DFT results

bixbyite O3Sc2, Zr–Mg complex (Zr_Sc–Mg_Sc), charge 0, on the Sc site with 6 O at 2.12 Å and the Sc site with 6 O at 2.08 to 2.16 Å; DFT (r2SCAN) (remark: such values missed their lab check, which had only other elements); initial-state chemical shift of the scandium 2p binding energy for one atom 2.8 Å from the centre of the defect, referenced to the perfect lattice: -0.02 eV; initial-state Sc 2p BE shift vs. the perfect crystal (avg. of 2 atoms, 4.2 Å from defect center): -0.13 eV; initial-state chemical shift of the scandium 2p binding energy for one atom 4.8 Å from the centre of the defect, referenced to the perfect lattice: -0.14 eV